Computed values

CeHf7O16 in C2, No. 5 by DFT (r2SCAN) → net spin moment 0.00 μ_B/atom
SrHfV2O8 in C2/c by r2SCAN+U → net spin moment 0.00 μ_B/atom
Ge13Se3 in Pmma, No. 51 by hybrid DFT (HSE06) → net spin moment 0.00 μ_B/atom
CuHg2InTe4 in I-42m, No. 121 by hybrid DFT (HSE06) → net spin moment 0.00 μ_B/atom
LiCu2O3 in Cc by DFT (r2SCAN) → net spin moment 0.00 μ_B/atom
WNiB in Pnma, No. 62 by DFT-PBEsol → net spin moment 0.00 μ_B/atom
Cd4Se3S in Pmn2_1, No. 31 by HSEsol → net spin moment 0.00 μ_B/atom
Dy2MgTa2WN6 in Cmcm by DFT (r2SCAN) (remark: 4f moments left out) → net spin moment 0.00 μ_B/atom
Zr2Ru6B in Fm-3m, No. 225 by DFT-PBEsol → net spin moment 0.00 μ_B/atom
Cu3Fe4AuO8 in R-3m, No. 166 by PBE0 → net spin moment 1.25 μ_B/atom
MgBe3GeN4 in P3m1, No. 156 by DFT (r2SCAN) → net spin moment 0.00 μ_B/atom
SbF (antimony monofluoride) in R-3m, No. 166 by vdW-DF-cx → net spin moment 0.00 μ_B/atom
CrFeB4 in Pmmn by DFT (r2SCAN) → net spin moment 0.00 μ_B/atom
Mn7FeNO17 in P1, No. 1 by r2SCAN+U → net spin moment 0.00 μ_B/atom
Si2C3H6 in Fd-3m, No. 227 by hybrid DFT (HSE06) → net spin moment 0.00 μ_B/atom
Zr3Zn in P4/mmm by DFT (r2SCAN) → net spin moment 0.00 μ_B/atom
ZnSiTeO6 in P4_2nm, No. 102 by DFT (r2SCAN) → net spin moment 0.00 μ_B/atom
Eu2Ag6Zn3In8 in R-3m, No. 166 by DFT (r2SCAN) → net spin moment 0.00 μ_B/atom
Ag3SnGe4P6 in Fmm2, No. 42 by DFT (r2SCAN) → net spin moment 0.00 μ_B/atom
SrCu9Al4 in I4/mcm by DFT (r2SCAN) → net spin moment 0.00 μ_B/atom
Lu2MgO4 in Fd-3m, No. 227 by DFT (r2SCAN) → net spin moment 0.00 μ_B/atom
TiV2O3 in P-3m1, No. 164 by DFT (r2SCAN) → net spin moment 0.00 μ_B/atom
Cs2RbInBiAs in Ima2, No. 46 by r2SCAN+rVV10 → net spin moment 0.00 μ_B/atom
BaPbAl4O8 in Ama2 by DFT (r2SCAN) → net spin moment 0.00 μ_B/atom
SrBeSiO(BO3)2 in R3, No. 146 by DFT (r2SCAN) → net spin moment 0.00 μ_B/atom
Bi3ScS6 in R-3, No. 148 by r2SCAN+rVV10 → net spin moment 0.00 μ_B/atom
CdSbAs in I2_12_12_1, No. 24 by DFT (r2SCAN) → net spin moment 0.00 μ_B/atom
(OF2)(SF6) in Cm by r2SCAN+rVV10 → net spin moment 0.00 μ_B/atom
Fe2CoNi in Pmmm, No. 47 by DFT (r2SCAN) → net spin moment 2.17 μ_B/atom
CuPtO2 in Pmna, No. 53 by r2SCAN+rVV10 → net spin moment 0.00 μ_B/atom
CdZnAs4 in P41 by r2SCAN+rVV10 → net spin moment 0.00 μ_B/atom
Ga3AlTeSe3 in Cm by r2SCAN+D4 → net spin moment 0.00 μ_B/atom